Simulation summary

We ran a mean-field microkinetic model on rev-vdW-DF2 (worse than guessing on published processes) on the thermal ALD process for CoSi₂ with Co₂(CO)₈ as the first precursor and Si₃H₈ as the second reactant on Si-terminated CoSi₂(111) (doses: 10 Pa for 2 s then 100 Pa for 10 s, with 5 s purges) (remark: this model missed its lab check; growth from the precursor alone may be false; the model has no sink for the precursor's carbon, so any that stays limits growth; no growth of CoSi2, with solid SiC favoured; that may be false, as this functional puts deposition too far uphill) and found that its net areal density of Co atoms added per cycle at 100 °C is 0.00 atoms/nm², its net areal density of Si atoms added per cycle at 100 °C is 0.00 atoms/nm², its net areal density of Co atoms added per cycle at 200 °C is 0.00 atoms/nm² and its net areal density of Si atoms added per cycle at 200 °C is 0.00 atoms/nm².

When thermal ALD of CoSi on Co/Si-terminated CoSi(100) using CpCo(CO)2 followed by Si₃H₈ (doses: 10 Pa for 2 s then 100 Pa for 10 s, with 5 s purges) is calculated with a mean-field microkinetic model on RPBE//rev-vdW-DF2 (worse than guessing on published processes) (remark: this model missed its lab check; growth from the precursor alone may be false; the model has no sink for the precursor's carbon, so any that stays limits growth; self-limited growth, off the film's composition, with solid C favoured), the net areal density of Co atoms added per cycle at 400 °C is 2.6 atoms/nm² and the net areal density of Si atoms added per cycle at 400 °C is 5.2 atoms/nm².